DFT results

| formula | space group | case | theory | remark | result | experimental value |
|---|---|---|---|---|---|---|
| ilmenite-type zinc metatitanate | - | - | DFT (r2SCAN) | - | energy above the ground-state hull 9 meV atom⁻¹; cohesive energy Ec 5.59 eV/atom; density ρ 5.20 g/cc | density 5.16 g/cm³ |
| Ru2Si3 | Pbcn | (110) surface, ending in Si over Si and 2 Ru, from the bulk band edges | hybrid DFT (HSE06) | - | ionisation energy 4.9 eV | - |
| SnGeO4 | Cmmm | Sb on Ge's site | r2SCAN with HSE06 band edges | - | charge-state transition level (+/0) referenced to the VBM 2.95 eV; charge-state transition level (+/0) under the CBM 0.02 eV | - |
| WBi6O12 | R-3, No. 148 | Sn on the Bi site (SnBi), under the most favorable growth conditions for the defect | r2SCAN+rVV10 with HSE06 band edges | - | charge-state +1 formation energy (EF at the VB maximum) -0.58 eV; charge-state -1 formation energy (EF at the VB maximum) 3.69 eV | - |
| In2Y4O | P21/m, No. 11 | (10-1) slab, O-terminated, with Y beneath | DFT (r2SCAN) | - | perpendicular relaxation of the outermost oxygen atoms away from the slab's central plane -0.18 Å | - |
| Cd2HgTe3 | Cmc21, No. 36 | Cd-on-Hg antisite defect (CdHg), under the most favorable growth conditions for the defect | r2SCAN+rVV10 with HSE06 band edges | - | charge-state 0 formation energy (EF at the VB maximum) -0.03 eV | - |
| Ga2PdMg2 | C2/m, No. 12 | (010) slab, Ga2PdMg2-terminated, with Ga2PdMg2 beneath | DFT (r2SCAN) | - | vacuum work function 4.2 eV | - |
| RbGe3As3 | Pnma, No. 62 | C on the As site (CAs), 4c position, (x, y, z) = (0.04, 0.25, 0.87), growth chemical potentials minimizing the defect's E_form | r2SCAN+rVV10 with HSE06 band edges | - | charge-state 0 formation energy (EF at the VB maximum) 2.96 eV; charge-state -1 formation energy (EF at the VB maximum) 3.02 eV | - |
| Co4LaCaB4 | P4/mmm, No. 123 | dilute limit of Cu doping | DFT (r2SCAN) | it replaces Co | solution energy referenced to the solute chemical potential at saturation 1.14 eV; volume change ΔV -0.6 Å³ per solute atom | - |
| CaWO4 | I41/a | interstitial O | r2SCAN with HSE06 band edges | further charges may be stable | 0–0 transition energy for electron capture starting from charge state -1 2.48 eV; reorganization energy for electron capture by the q = -1 defect 1.49 eV; avg. phonon energy (e⁻ capture at q = -1) 59 meV; lower bound on the electron–phonon coupling strength (Huang–Rhys S) for electron capture at defect charge -1 25.5; classical electron capture barrier ΔEb (initial charge -1) 0.16 eV; luminescence band maximum for radiative capture of an electron by the defect with charge -1 0.99 eV | - |
| NbCrN | P4/nmm, No. 129 | (001) slab, N-terminated, with Nb beneath | DFT (r2SCAN) | - | mean in-plane tensile surface stress 5.0 N/m | - |
| Ca2BaSi3O9 | P-1, No. 2 | F on the O site (FO), Wyckoff site 2i, x = 0.4, y = 0.11, z = 0.23 | r2SCAN with HSE06 band edges | - | zero-phonon energy for hole capture at a centre of charge -1 4.45 eV; structural relaxation energy after a defect of charge -1 captures a hole 1.54 eV; ⟨ħω⟩ (h⁺ capture, initial q = -1) 72 meV; lower bound on the HR factor for hole capture at charge -1 21.5; classical hole capture barrier (q = -1) 1.37 eV; emission peak energy for radiative hole capture in charge state -1 2.91 eV | - |